Calculated properties

When the reaction [C2H3O2]* + AlMe3 → Me* + [C2H3O2]AlMe2 (AlMe3 = trimethylaluminium) at a full inhibitor layer of acetic acid (bound by AcOH + OH* → C2H3O2* + H2O; 3.4 per nm²), less one molecule per cell, on a-SiO₂ with an OH site density of 4.1 sites/nm² (1.45 nm² cell) is calculated with ωB97M-V//r²SCAN+rVV10 (remark: not checked against measurements; from a constrained structure, not a true saddle; one patch of a glass that a learned potential made; the slab has a lower form), the ETS − E(separated reactants) is -0.01 eV and the reaction barrier from the adsorbed state is 1.09 eV.
We ran PBEsol (partly with r²SCAN force constants) + T-matrix and Boltzmann transport on Li_In in GaInZnO₄ [R3m, no. 160] (ordered model, charge -2, no free-carrier scattering, 1e20 defects/cm³, averaged over directions) (remark: the same calculation in r2SCAN missed its lab check on dopants that give free carriers; the defect's scattering is probably a little low; the real, disordered material conducts heat much less well; rough, as an atom is too loosely held to be harmonic) and found that its lattice thermal conductivity κL at 300 K including only the force-constant perturbation of the defect is 16.3 W/m·K.